amorphous HfO<sub>2</sub> (6.7 OH nm⁻²) with co-adsorbed WCl<sub>4</sub> and Cl from WCl<sub>5</sub> dissociation, reaction WCl4* + H2 → WHCl3* + HCl, cell footprint 1.19 nm², gas pressure set to 10 Pa / transition-state theory on rev-vdW-DF2//r2SCAN+rVV10 (remark: not checked against measurements; one patch of a glass that a learned potential made) / log10 of net reaction events per site per second at 150 °C, disregarding competing reactions: -11.7 / log10 of net reaction events per site per second at 250 °C, disregarding competing reactions: -9.0 / log10 of net reaction events per site per second at 350 °C, disregarding competing reactions: -7.1 / log10 of net reaction events per site per second at 450 °C, disregarding competing reactions: -5.8
clean W(110) surface, reaction C2H5S* → C2H5* + S* at a full inhibitor layer of diethyl disulfide (bound by Et2S2 → 2 C2H5S*; 2.7 per nm²), A = 1.48 nm² per cell / transition-state theory on r2SCAN+rVV10 (remark: this method missed its lab check on layers' densities and losses; with estimated vibrations) / Arrhenius activation energy in the forward direction at 250 °C: 0.21 eV / log10 of the forward Arrhenius prefactor in s⁻¹ at 250 °C: 13.1 / base-10 logarithm of the forward rate constant in s⁻¹ at 250 °C: 11.1 / lg(r<sub>f</sub> / s⁻¹) per site, reverse reaction excluded, T = 250 °C: 11.1
Si(110) covered by a monolayer of hydrogen (one atom bound to each uppermost Si), reaction Si-H* + Hf(NEtMe)4 → Si-NEtMe* + HfH(NEtMe)3 (Hf(NEtMe)4 = tetrakis(ethylmethylamido)hafnium), A = 1.25 nm² per cell / r2SCAN+rVV10 (remark: this method missed its lab check on barriers; from a constrained structure, not a true saddle) / transition-state level, with the zero of energy at the separated reactants: 0.70 eV
hydroxyl-covered hexagonal La<sub>2</sub>O<sub>3</sub>(0001) (OH coverage 10.0 nm⁻²), reaction O-H* + Ru(tmm)(CO)3 → O-Ru(CO)3(tmm·H)* (Ru(tmm)(CO)3 = tricarbonyl(trimethylenemethane)ruthenium), A = 1.20 nm² per cell / HSE06-D3(BJ)//r2SCAN+rVV10 (remark: r2SCAN+rVV10 missed its lab check on barriers; includes a rearrangement of the surface; the saddle may be that of another motion; the slab has a lower form; the surface has many forms, and lower ones may exist) / E<sub>a</sub> from the adsorbed state: 1.05 eV
clean Cu(111) surface, reaction CoCp(CO)2 → C7H4CoO2* + H* (by C-H scission; CoCp(CO)2 = dicarbonyl(cyclopentadienyl)cobalt), A = 0.88 nm² per cell / optB88-vdW//r2SCAN+rVV10 (remark: r2SCAN+rVV10 missed its lab check on barriers; a structure isn't fully relaxed) / E<sub>a</sub> from the adsorbed state: 1.41 eV
amorphous InGaZnO4 with 6.9 OH per nm², MoF6 adsorbed, 1.16 nm² cell / transition-state theory on optB88-vdW//r2SCAN+rVV10 (remark: not checked against measurements; a lower, reacted state exists; includes a rearrangement of the surface; one patch of a glass that a learned potential made; the slab has a lower form) / Arrhenius activation energy of molecular desorption at 250 °C: 1.88 eV / log10[k<sub>des</sub>,mol (s⁻¹)] at 150 °C: -4.5 / log10[k<sub>des</sub>,mol (s⁻¹)] at 250 °C: -0.2 / log10[k<sub>des</sub>,mol (s⁻¹)] at 350 °C: 2.7 / log10[k<sub>des</sub>,mol (s⁻¹)] at 450 °C: 4.7
amorphous Si3N4 with 4.3 F and 4.3 NH per nm², reaction F* + Hf(MeCp)2Me(OMe) → OMe* + Hf(MeCp)2MeF (Hf(MeCp)2Me(OMe) = methoxo(methyl)bis(methylcyclopentadienyl)hafnium), 1.16 nm² cell / HSE06-D3(BJ)//r2SCAN+rVV10 (remark: not checked against measurements; its edge-sharing tetrahedra may be unusually reactive; one patch of a glass that a learned potential made; the slab has a lower form) / energy of the adsorbed products relative to the separated reactants: -1.33 eV / ΔE, separated reactants → separated products: -0.30 eV / ΔE<sub>des</sub> (gaseous product): 1.03 eV
amorphous Al2O3 with 7.2 OH per nm², carrying the product of O-H* + RuCpEt(CO)2 → O-RuEt(CO)2* + CpH, reaction RuEt(CO)2* + H2 → RuH(CO)2* + C2H6, A = 1.11 nm² per cell / rev-vdW-DF2//r2SCAN+rVV10 (remark: not checked against measurements; one patch of a glass that a learned potential made; the precursor's own reaction is doubtful; the slab has a lower form) / energy of the adsorbed products relative to the separated reactants: -0.44 eV / ΔE, separated reactants → separated products: -0.51 eV / ΔE<sub>des</sub> (gaseous product): -0.07 eV